With DFT (r2SCAN), we obtain for the (010) facet of orthorhombic RuNi₅ intermetallic (Pmmn) (film 7.5 angstroms in thickness) a work function φ of 4.46 eV. Calculations on the (100) facet of tetragonal BaPtSi₃ (barium platinum silicide) (I4mm) (film 4.4 angstroms in thickness) with hybrid DFT (HSE06) yield a work function φ of 3.44 eV.